Calculated properties

When the (011) surface of monoclinic wolframite-type CuWO4 (space group P2/c) (ending in O over Cu, from the bulk band edges) is calculated with HSE06, the ionization potential is 7.5 eV.